DFT results

DFT-r2SCAN run on Cr2Hf2C3 in R3m, +2% biaxial strain in the (10-10) plane, other dimensions held (remark: doubtful: the average over energy may be far from the value at the Fermi level itself, and can even change the other way) finished: density of states within about 0.2 eV of the Fermi level = 0.263 states/eV per atom
DFT (LDA) run on Mg2Y3 in P4/mmm, at 6 GPa finished: density of states within about 0.2 eV of the Fermi level = 1.079 states/eV per atom
DFT-r2SCAN run on RuNi5 in Amm2, +1.2% biaxial strain in the (010) plane finished: density of states within about 0.2 eV of the Fermi level = 1.213 states/eV per atom, spin polarisation near the Fermi level = -57.50 %, largest spin moment on one atom = 1.042 μB
BEEF-vdW run on Al4NAs3 in Pmm2 finished: density of states within about 0.2 eV of the Fermi level = 0.029 states/eV per atom
SCAN+rVV10 run on Rh2Pt7 in Fmmm finished: density of states within about 0.2 eV of the Fermi level = 1.756 states/eV per atom
DFT-PBEsol run on AuGeSb in F-43m finished: density of states within about 0.2 eV of the Fermi level = 0.271 states/eV per atom, mean Fermi velocity = 7.773 10⁵ m/s
rev-vdW-DF2 run on HfZr3Si2Ge2 in Pm finished: density of states within about 0.2 eV of the Fermi level = 0.259 states/eV per atom
N12 run on BaIn4As2 in C2/m finished: density of states within about 0.2 eV of the Fermi level = 0.422 states/eV per atom